Simulation summary

Task: estimate the r2SCAN+rVV10 result for As4TeY5 [Immm].
Answer: width of the photon-energy range with hyperbolic dispersion 0.00 eV and average interband ε₂ between 800 and 2500 nm 1.9

Q: What does r2SCAN give for YZn2Al3 [C2/m]?
A: The width of the photon-energy range with hyperbolic dispersion is 0.00 eV and the average interband ε₂ between 800 and 2500 nm is 55.

Q: What does r2SCAN give for YMg2Cu2 [I4/mmm]?
A: The width of the photon-energy range with hyperbolic dispersion is 0.00 eV and the average interband ε₂ between 800 and 2500 nm is 22.

Task: estimate the r2SCAN result for BiAlAsO6 [P-31c].
Answer: width of the photon-energy range with hyperbolic dispersion 0.04 eV and average interband ε₂ between 800 and 2500 nm 0.50

Task: estimate the r2SCAN result for Mg7Sn [P-6m2].
Answer: width of the photon-energy range with hyperbolic dispersion 0.00 eV and average interband ε₂ between 800 and 2500 nm 75

Task: estimate the r2SCAN result for Ba2LaMg9 [R-3m].
Answer: width of the photon-energy range with hyperbolic dispersion 0.00 eV and average interband ε₂ between 800 and 2500 nm 41

Task: estimate the r2SCAN result for Hf2Sc2Zr [R-3m].
Answer: width of the photon-energy range with hyperbolic dispersion 0.00 eV and average interband ε₂ between 800 and 2500 nm 43

Task: estimate the r2SCAN result for Sc8C3NSe3 [R-3m].
Answer: width of the photon-energy range with hyperbolic dispersion 0.00 eV and average interband ε₂ between 800 and 2500 nm 5.5

Task: estimate the r2SCAN result for Ge4La2RhZn3 [P-4m2].
Answer: width of the photon-energy range with hyperbolic dispersion 0.00 eV and average interband ε₂ between 800 and 2500 nm 41

Q: What does r2SCAN give for MoN4Ti4 [I4/m]?
A: The width of the photon-energy range with hyperbolic dispersion is 0.00 eV and the average interband ε₂ between 800 and 2500 nm is 46.

Task: estimate the r2SCAN result for AgGa6Sn [P-1].
Answer: width of the photon-energy range with hyperbolic dispersion 0.00 eV and average interband ε₂ between 800 and 2500 nm 63

Task: estimate the r2SCAN result for Al2BaCu4 [I4/mcm].
Answer: width of the photon-energy range with hyperbolic dispersion 0.00 eV and average interband ε₂ between 800 and 2500 nm 33